Computed values

We ran PBEsol + dilute-defect thermodynamics on Al on Sc's site in Al2Sc in Fd-3m (remark: not checked against measurements) and found that its E_f^eff (300 °C, stoichiometric) is 1.42 eV, its effective formation energy at 300 °C with 0.2 at.% excess Al is 0.00 eV and its effective formation energy at 300 °C with 0.2 at.% excess Sc is 2.84 eV. When an O atom (bonded to H and C) of intact adsorbed HCOOH on bare Ge(100) p(2×2) surface with tilted dimers (coverage = 0.78/nm2) is calculated with PBEsol ΔSCF on r2SCAN+rVV10 geometries (remark: not checked against measurements; less sure, as electrons probably drifted into a level that the hole pulls down), the O 1s core-electron binding energy shift (ΔCEBE) relative to the O with bonded neighbours H and C in HCOOH vapour is -1.83 eV. When Mo(CO)6 adsorbed on a full inhibitor layer of 2,2,6,6-tetramethyl-3,5-heptanedione (enol) (bound by Hthd + OH* → C11H19O2* + H2O; 1.4 per nm²) on amorphous SiO2 surface with an OH density of 4.1 nm⁻² (at a gas pressure of 10 Pa, in a 1.45 nm² simulation cell) is calculated with transition-state theory on optB88-vdW//r2SCAN+rVV10 (remark: not checked against measurements; one patch of a glass that a learned potential made; the reference layer relaxed to a lower form; the slab has a lower form; with estimated vibrations), the log10(equilibrium coverage) of the molecularly adsorbed species at 250 °C, as a fraction of sites and with reactions neglected is -6.0. We ran PBE0-D3(BJ)/SMD//B3LYP-D4 on the aqueous-phase reaction of HF with Si(OH)3-SiH3 (Si cluster model) that breaks the Si-Si bond (4 additional explicit water molecules, 1 M etchant, associative mechanism) (remark: this method missed its lab check; the change with temperature is unreliable) and found that its decadic logarithm of the Eyring–Polanyi rate per bond in s⁻¹ at 80 °C with etchant at 1 mol dm⁻³ is 1.4. We ran PBEsol ΔSCF on r2SCAN+rVV10 geometries on a Mo atom (in ClMoO2; bonded to 2 O and Cl, and to 2 O of the surface) of reacted MoO2Cl2 (split into ClMoO2 (on Hf and O) and Cl (on Hf)) on clean m-HfO2(001) (coverage = 0.95/nm2) (remark: its lab check passed, but had no case like this; the surface is metastable, as it has a lower form; its calibration, in a metal, may not carry over; other products may be lower; less sure, as electrons probably drifted into a level that the hole pulls down; functionals disagree widely; less sure for a transition metal in a compound) and found that its Mo 3d5/2 core-level binding energy (CLBE, from the surface's pre-adsorption vacuum level, aligned to one measured peak) is 237.47 eV. We ran r2SCAN on a Zn atom (neighbours O at 1.94, 1.95, 1.96 and 1.97 Å; nearest metal Ga at 2.95 Å; 5.21 Å from the defect) at an O vacancy holding one H (charge 0; as H on metal; the missing O was bonded to 1 Ga and 3 Zn; nearest metals Ga at 2.0 Å, Zn at 2.0 Å, Zn at 2.3 Å, Zn at 2.6 Å and Ga at 3.5 Å) in amorphous Ga-Zn oxide (Ga:Zn = 1:2) (remark: a learned potential made the glass; this form is never the stable one in HSE06) and found that its local s spin magnetization inside the PAW sphere is 0.005 electrons, its l = 1 projected spin population in the atom's PAW augmentation sphere is 0.004 electrons and its d contribution to the atomic spin moment inside the PAW sphere is 0.002 electrons. We ran harmonic transition-state theory on optB88-vdW//rev-vdW-DF2 on CH3N(CH)NH2* dissociation into CH3NCH* and NH2* on Co(0001) (remark: the same calculation in rev-vdW-DF2 missed its lab check on barriers) and found that its log₁₀ of the forward rate constant kf (s⁻¹) at 200 °C is 10.3, its log₁₀ of the forward rate constant kf (s⁻¹) at 300 °C is 10.8, its log₁₀ of the forward rate constant kf (s⁻¹) at 400 °C is 11.2 and its log10 of the site-normalized backward rate constant in s⁻¹ at unit coverages, 300 °C is -4.7. We ran rev-vdW-DF2 on substitutional C at the Mo site 0.6 Å below the Si-terminated Mo3Si(110) surface (C displaced from the lattice site after relaxation) and found that its h_C above the clean-surface top atomic plane is -0.96 angstrom, its displacement Δr of C from its nominal lattice site is 1.17 angstrom, its distance from the carbon atom to its nearest silicon neighbor is 1.90 angstrom, its distance from the carbon atom to its nearest molybdenum neighbor is 2.09 angstrom, its Bader charge on C is -1.46 e and its largest host-lattice atomic displacement u_max is 0.30 angstrom. We ran ωB97M-V//ωB97X-D3(BJ) on GeBr⁺ formation from gaseous GeBrI⁺ by neutral loss of I (remark: not checked against measurements) and found that its energy of dissociation at 0 K is 0.61 eV. We ran rev-vdW-DF2 on Al(CH3)3Cl adsorbed on the Mo (110) facet (remark: a pose with a barely broken bond is lower; some starts fell apart, so it may be short-lived) and found that its q_ads (Bader) is -0.68 e, its adsorbate-induced work function change, one adsorbate per 1.12 nm² is -0.25 eV and its highest adsorbate normal-mode frequency (harmonic approximation) is 3013 cm⁻¹. We ran r2SCAN+rVV10 with PBEsol's Born charges and ε∞ on rutile TiO2 with 2 Ti replaced by Ga and 1 oxygen vacancy in a supercell of 8 formula units (lowest-energy configuration found, (001) film under +2% biaxial strain, space group P1, ideal rutile axes with a ≤ b, single domain, constant strain, 0 K) (remark: this method missed its lab check; the cell is polar, so this may be a frozen ferroelectric's response; undoped rutile TiO2 comes out much too soft) and found that its minimum principal static relative permittivity is 49.5, its middle eigenvalue of ε_static is 88.4 and its largest principal static dielectric constant is 131. When Ni2Ge in Pnma (r2SCAN-optimized geometry with lattice parameters b < a < c) is calculated with LAK, the (ρ₀λ)_a, constant mean free path is 11.3 ×10⁻¹⁶ Ω m², the (ρ₀λ)_b, constant mean free path is 12.2 ×10⁻¹⁶ Ω m², the ρλ along the c axis at constant λ is 13.6 ×10⁻¹⁶ Ω m² and the product of bulk resistivity and electron mean free path ρ0λ (constant λ, conductivity averaged over directions) is 12.3 ×10⁻¹⁶ Ω m². We ran scalar-relativistic r2SCAN on an isolated pair of neutral Ge and Cd atoms (lowest electronic state found) and found that its ε_HOMO(R = 2.4 Å) is -4.62 eV. We ran r2SCAN on H impurity in the Σ5 (001) twist GB of fcc Rh (lowest-energy site, one solute atom per 0.72 nm²) and found that its d_min(H-Rh) at the H solute is 1.78 angstrom, its Bader charge of the H solute is -0.12 e and its atomic volume of the H solute (Voronoi) is 8.9 Å³. When the reaction Ta(NtBu)(NMe2)3 → Ta(NtBu)(NMe2)2* + NMe2* (Ta(NtBu)(NMe2)3 = (tert-butylimido)tris(dimethylamido)tantalum) at a full inhibitor layer of (dimethylamino)trimethylsilane (bound by SiMe3(NMe2) → SiC5H14N* + ½ H2; 2.0 per nm²), less one molecule per cell, on clean W(110) (1.48 nm² supercell) is calculated with optB88-vdW//r2SCAN+rVV10 (remark: not checked against measurements), the ETS relative to the separated reactants is -1.26 eV, the activation energy from the adsorbed state is 0.52 eV, the ΔETS, inhibited minus uninhibited surface, each at its best site is 2.45 eV and the final-state energy with products adsorbed, relative to reactants at infinite separation is -1.80 eV. When the gas-phase ion-pair formation e⁻ + InH2(OiPr) → InH2⁻ + OiPr⁺ (rearranged) + e⁻ is calculated with B2GP-PLYP-D3(BJ)//ωB97X-D3(BJ) (remark: not checked against measurements), the 0 K thermochemical limit for the reaction is 7.75 eV. We ran ωB97M-V//ωB97X-D3(BJ) on the gas-phase dissociative ionization e⁻ + IrMeF2 → IrF2 + CH3⁺ + 2 e⁻ (remark: not checked against measurements) and found that its 0 K thermochemical limit for the reaction is 12.09 eV. We ran optB88-vdW//rev-vdW-DF2 on the decomposition of adsorbed NH2 to adsorbed NH and adsorbed H on the silicon-terminated (10-11) face of hexagonal MoSi2 (remark: the same calculation in rev-vdW-DF2 missed its lab check) and found that its intrinsic activation energy of the surface step, from the adsorbed reactant is 1.39 eV. When a two-atom system of uncharged Na and Ni in free space (ΔE = E_pair − ΣE_atom, lowest electronic state identified) is calculated with scalar-relativistic LDA (remark: not checked against measurements), the V(r = 0.15 Å) is 10405.4 eV, the V(r = 0.2 Å) is 5922.4 eV, the V(r = 0.25 Å) is 3745.8 eV, the V(r = 0.3 Å) is 2503.2 eV, the V(r = 0.35 Å) is 1678.3 eV and the V(r = 0.4 Å) is 1154.6 eV. When Zn on Si's site in β-Si3N4 in P63/m (charge -1, spin 1/2, about Cs symmetry, nucleus: Zn with 4 N at 1.91 to 1.99 Å, part of the defect, 1.99 Å from the atom with the most spin) is calculated with HSE06, the ⁶⁷Zn quadrupolar coupling constant CQ is 16.1 MHz, the EFG asymmetry (Vxx − Vyy)/Vzz is 0.09, the atomic spin population (Voronoi partitioning) is 0.007 electrons, the integrated s spin density inside the atomic PAW sphere is -0.003 electrons, the local p-channel spin population (PAW-sphere projection) is -0.007 electrons and the integrated d spin density inside the atomic PAW sphere is 0.017 electrons. We ran r2SCAN on an O atom (bonded to 2 In and 2 Zn; 2.77 Å from the defect) at an O vacancy (charge 0; the missing O was bonded to 2 In and 1 Zn; nearest metals Zn at 1.7 Å, In at 1.9 Å, In at 2.1 Å, In at 3.3 Å and Zn at 3.5 Å) in amorphous multicomponent oxide with In, Ga and Zn cations in a mole ratio of 2:1:3 (remark: such values missed their lab check; a learned potential made the glass; it may ionize in a larger cell) and found that its nuclear quadrupole coupling constant C_Q of ¹⁷O is -2.11 MHz and its electric-field-gradient (EFG) asymmetry η is 0.27. We ran r2SCAN on a Ga atom (bonded to 4 O; 2.89 Å from the defect) at interstitial H (charge -1; as a hydroxyl; nearest metals Zn at 2.5 Å, Zn at 2.6 Å, Ga at 2.9 Å, In at 3.4 Å and Ga at 3.5 Å) in amorphous multicomponent oxide with In, Ga and Zn cations in a mole ratio of 1:1:2 (remark: such values missed their lab check; a learned potential made the glass; metals trap two of the electrons, and in HSE06 such forms are almost never as stable as charge +1; the sign means little, as η is near 1) and found that its C_Q(⁷¹Ga) is 16.6 MHz and its electric-field-gradient (EFG) asymmetry η is 0.93. When the reaction NH2* + H* → NH3(g) (recombinative desorption) at an adatom and the nearest rest atom (N-H and Ga-NH2) on GaN(0001)-(2×2) with N_ad atoms on an otherwise H-covered surface (1.05 nm² surface cell) is calculated with transition-state theory on RPBE//r2SCAN+rVV10 (remark: r2SCAN+rVV10 missed its lab check on barriers; the products lie above the transition state), the log10 of the rate coefficient for crossing the barrier, in s⁻¹, at 700 °C is 4.0, the log10 of the rate coefficient for crossing the barrier, in s⁻¹, at 900 °C is 5.5 and the log10 of the rate coefficient for crossing the barrier, in s⁻¹, at 1100 °C is 6.5. When the reaction C3H9Si* + H2 → C3H10Si + H* at a full inhibitor layer of (dimethylamino)trimethylsilane (bound by SiMe3(NMe2) + H* → SiC3H9* + C2H7N; 2.7 per nm²) on amorphous WO3 with 4.1 OH per nm² (a model of tungsten's native oxide) (1.46 nm² cell, gas at 10 Pa) is calculated with transition-state theory on optB88-vdW//r2SCAN+rVV10 (remark: r2SCAN+rVV10 missed its lab check on layers' densities and losses; a higher saddle may lie on the way; one patch of a glass that a learned potential made; the loss may only thin the layer), the common logarithm of the net per-site reaction rate in s⁻¹ at 150 °C, competition from other reactions ignored is -23.8, the common logarithm of the net per-site reaction rate in s⁻¹ at 250 °C, competition from other reactions ignored is -18.7, the common logarithm of the net per-site reaction rate in s⁻¹ at 350 °C, competition from other reactions ignored is -15.2 and the common logarithm of the net per-site reaction rate in s⁻¹ at 450 °C, competition from other reactions ignored is -12.6. We ran B2GP-PLYP-D3(BJ)//ωB97X-D3(BJ) on the gas-phase ion-pair formation e⁻ + AlMe2(NH2) → AlMe2⁺ + NH2⁻ + e⁻ (remark: not checked against measurements) and found that its 0 K thermochemical limit for the reaction is 10.11 eV. We ran ωB97M-V/SMD//B3LYP-D4 on the sixth transition state in the aqueous cleavage of the Si-N bond of Si(NH2)3-NHSiH3 (a cluster model of silicon nitride) by acetic acid (3 further explicit waters, etchant at 1 mol/L, associative path; at this point: Si-N breaks) and found that its WBI of the Si–N bond to the leaving group is 0.14, its IAO partial charge of the central Si is 1.73 e and its net atomic charge of the leaving N from IAO population analysis is -0.99 e. We ran r2SCAN on a Ga atom (neighbours O at 1.84, 1.85 and 1.87 Å; H at 1.57 Å; nearest metal Zn at 2.96 Å; 1.57 Å from the defect) at an O vacancy holding one H (charge +1; as H on metal; the missing O was bonded to 1 In, 1 Ga and 2 Zn; nearest metals Ga at 1.9 Å, In at 2.3 Å, Zn at 2.6 Å, Zn at 3.1 Å and In at 3.6 Å) in amorphous InGaZnO4 (remark: such values missed their lab check; a learned potential made the glass; includes a lasting rearrangement of the glass) and found that its C_Q(⁷¹Ga) is -19.7 MHz and its electric-field-gradient (EFG) asymmetry η is 0.61. When a substitutional hafnium impurity at the boron site in BN in F-43m is calculated with r2SCAN, the no. of unpaired e⁻ (charge +1) is 0.0 and the no. of unpaired e⁻ (charge 0) is 1. We ran r2SCAN+rVV10 on monoclinic P21/c ZrO2 with 3.12% anion-site N doping and 1.56% of O sites vacant for charge compensation (in-plane lattice fixed to that of the (001)-oriented polar phase under 0% biaxial strain, own lowest-energy orientation, Zr32O61N2 supercell) and found that its mean Born dynamical charge of Zr is 5.27 e, its mean Born dynamical charge of N is -3.22 e and its mean Born dynamical charge of O is -2.66 e. When an orthorhombic (Pca2_1) Hf0.5Zr0.5O2(111) ferroelectric capacitor with Ru(0001) electrodes at zero bias (6 cation monolayers, chemically ordered, hcp Ru epitaxially strained to the film, sharp interfaces, monodomain, P referenced to Fm-3m fluorite, 1/4 ML O added at the top interface (1 ML = one per outermost cation), P pointing up) is calculated with TASK on r2SCAN+rVV10 geometries (remark: the same calculation in HSE06 missed its lab check), the electron barrier Φe at the interface with negative bound polarization charge is 2.20 eV, the electron Schottky barrier height with polarization pointing toward the interface is 2.34 eV, the hole Schottky barrier height with polarization pointing away from the interface is 3.13 eV and the hole injection barrier at the electrode to which the polarization points is 2.99 eV. We ran RPBE//r2SCAN+rVV10 on the reaction HCl(g) → HCl(surface, split or whole) on initially bare rutile SnO2(110), after adsorbing 2.3 HCl per nm² (1.29 nm² cell) (remark: not checked against measurements; sensitive to the slab's thickness) and found that its coverage-averaged reaction energy, 0 → this coverage is -1.53 eV and its mean energy of reaction for raising the coverage from 1.6 per nm² to this value is -1.45 eV. We ran r2SCAN+rVV10 on wurtzite AlN co-doped with Ca (16.7% of cation sites) and Hf (16.7% of cation sites) ((0001) film, biaxial strain ε = +1%, one quasi-random cation arrangement in an Al32Ca8Hf8N48 cell) (remark: not checked against measurements) and found that its c-axis longitudinal speed of sound under open-circuit conditions is 7.18 km/s.